| Crystal | Symmetry | Theory | Calculated band gap E_g [eV] |
|---|---|---|---|
| quartz-type BPO4 | No. 152 | GW (G0W0@r2SCAN) | 11.04 |
| orthorhombic ordered CeAs0.25P0.75 | No. 47 | HSE06 | 0.00 |
| tetragonal RbNa2NiO2 | No. 139 | HSE06 | 3.02 |
| KFeZrS3 | Cmcm | HSE06 | 0.00 |
| monoclinic ZrNiGe | No. 11 | HSE06 | 0.00 |
| cubic Rb2NaVBr6 | No. 225 | HSE06 | 2.58 |
| orthorhombic Ba2GeS3F2 | No. 62 | HSE06 | 3.79 |
| monoclinic Fr2Cd2S3 | No. 12 | r2SCAN+rVV10 | 1.66 |
| orthorhombic C18H3BF12 | No. 41 | r2SCAN+rVV10 | 2.31 |
| monoclinic SrPt2In2 | No. 11 | r2SCAN | 0.00 |
| monoclinic NaAg(NO3)2 | No. 15 | r2SCAN | 2.59 |
| cubic YAu2Zn | No. 225 | r2SCAN | 0.00 |